First-principles data

aqueous cleavage of the In-O bond of In(OH)2(H2O)-OGa(OH)2(H2O) (a cluster model of an oxide of In, Ga, Zn or Sn, such as IGZO or ITO) by HF2⁻, 3 additional explicit waters, etchant concentration 1 mol/L, via initial coordination of the entering group to the metal; ωB97M-V/SMD//B3LYP-D4 (remark: this method missed its lab check; the metal has fewer neighbors than in many solids, so may react far more easily than its film; the metal may hold too few waters; ωB97M-V's barriers on metals are below measured ones; forms with a further bridge, which can be much lower, were left out); ΔG‡ at 25 °C (maximum rise in G from the reactants or any prior minimum) 44.0 kJ mol⁻¹; log10 of the per-bond transition state theory rate in s⁻¹ at 25 °C in 1 M etchant 5.1